DFT results

compound & space group & case & method & remark & result & expt. \\
\hline
TaZrBa$_{2}$O$_{6}$ & No. 225 & - & GGA-PBEsol & - & longitudinal sound speed in the polycrystalline material 6.324 km/s; shear sound speed (polycrystalline) 3.516 km/s; Debye temperature (elastic) 481.9 K & - \\
In$_{2}$Ga$_{2}$AsSc$_{3}$N$_{8}$ & No. 6 & - & GGA-PBEsol & - & mean density of states in a window of roughly ±0.4 eV centred on E$_{F}$ 0.050 states/eV per atom & - \\
Sn$_{2}$SSe & No. 38 & two-dimensional crystal, number of layers: 3 & r2SCAN+rVV10 & doubtful & hole eff. mass (directional harmonic avg.) 0.120 m0 & - \\
ZrWSb$_{2}$Cl$_{2}$ & No. 187 & - & r2SCAN+rVV10 & - & mean density of states in a window of roughly ±0.4 eV centred on E$_{F}$ 0.425 states/eV per atom & - \\
(100) VTiO$_{4}$ surface & No. 119 & film 5.6 angstroms in thickness & GGA-PBE & - & mean density of states in a window of roughly ±0.2 eV centred on E$_{F}$ 0.256 states/eV per atom; spin polarization around the Fermi energy 75.57 %; highest spin moment of any atom 0.669 μ_B & - \\
MgMnN2 & I-42d & - & MACE-MPA-0 (machine-learned potential) & - & formation energy from the elements -0.52 eV per atom & - \\
(10$\bar{1}$0) MoTaN$_{2}$ surface & No. 164 & film 9.9 angstroms in thickness & GGA-PBEsol & - & workfunction 4.34 eV & - \\
In2GaAlO6 & R3 & mercury incorporated on the aluminum sublattice, site fraction 1/4 & PET-OMat-S (machine-learned potential) & - & substitution energy 8.01 eV & - \\
AgReO4 & I41/a & - & HSE06@PBE & - & calculated VBM–CBM gap 3.78 eV & - \\
CoAg & P-6m2 & (11-20) surface, 5.3 Å film & DFT-LDA & - & magnetization M 0.80 μB/atom & - \\
Ge$_{3}$SiO$_{8}$ & No. 10 & Al-on-Ge substitution (AlGe) (site 2 of 2), 8.33% Al doping & GGA-PBE & - & length of lattice vector a 4.417 Å; lattice constant b 2.851 Å; c 8.861 Å; average distance from the dopant site to its 6 nearest neighbors 1.906 Å; relative variation of the volume per atom -0.221 % & - \\
Al$_{3}$GaO$_{6}$ & No. 146 & neutral Al-site vacancy (VAl) (site 3 of 3), supercell of 40 atoms & GGA-PBEsol & - & highest spin moment of any atom 0.345 μ_B & - \\
(100) perovskite TiYO$_{3}$ surface & No. 62 & film 11.4 angstroms in thickness & GGA-PBE & - & workfunction 3.16 eV & - \\
β-Si$_{3}$N$_{4}$ & No. 176 & - & DFT-LDA & - & length of lattice vector a 7.590 Å; c 2.898 Å; crystallographic density D$_{x}$ 3.222 g/cm^3; avg. NN distance r$_{NN}$ 1.728 Å; shortest interatomic distance 1.726 Å & a = 7.604, c = 2.908 Å (β, hexagonal), density = 3200 kg/m³ (β) \\
(100) Pd$_{2}$MoNbSi$_{2}$ surface & No. 31 & film 3.7 angstroms in thickness & GGA-PBE & - & avg. NN distance r$_{NN}$ 2.446 Å; height difference between the highest and lowest nuclei in the film 2.799 Å; shortest interatomic distance 2.351 Å & - \\
ZrS & No. 59 & +1% biaxial strain in the (100) plane & GFN1-xTB (tight binding) & doubtful: it relaxed to a cell whose proportions differ from the given one's by over 8% & mean density of states in a window of roughly ±0.4 eV centred on E$_{F}$ 3.042 states/eV per atom & - \\
Cs$_{4}$H$_{4}$Se$_{3}$SO$_{16}$ & No. 1 & - & GGA-PBEsol & - & ΔE$_{mix}$ vs. P21/c CsHSO$_{4}$ and P21/c CsHSeO$_{4}$ 0.884 meV/atom & - \\
(001) beta-FeP$_{4}$ surface & No. 15 & film 8.2 angstroms in thickness & GGA-PBEsol & doubtful & avg. NN distance r$_{NN}$ 2.176 Å; height difference between the highest and lowest nuclei in the film 6.380 Å; shortest interatomic distance 2.104 Å & - \\
Fe$_{2}$GeSi & No. 4 & - & MACE-MPA-0 (machine-learned potential) & without LO-TO splitting & highest-frequency Γ mode without LO–TO splitting 347 cm⁻¹ & - \\
FeLiAs & No. 129 & Ge-on-As substitution (GeAs), on 1 of 8 sublattice sites & PET-OMat-S (machine-learned potential) & - & substitution energy 0.66 eV & - \\
(110) CdAuSb surface & No. 216 & film 4.7 angstroms in thickness & GGA-PBE & - & avg. NN distance r$_{NN}$ 2.771 Å; height difference between the highest and lowest nuclei in the film 2.587 Å; shortest interatomic distance 2.748 Å & - \\
TiHf$_{3}$O$_{8}$ & No. 215 & - & GGA-PBEsol & - & length of lattice vector a 5.030 Å & - \\
SnVS$_{4}$ & No. 10 & - & PBE+D3(BJ) & - & mean interlayer spacing ⟨d⟩ 5.414 Å & - \\
LuF$_{3}$ & No. 165 & - & PET-MAD-S 1.6+D3(BJ) (machine-learned potential) & - & formation energy from the elements -4.41 eV per atom & LuF3 (orthorhombic, Pnma): formation enthalpy = -1680 kJ/mol, or -4.353 eV/atom (298 K) \\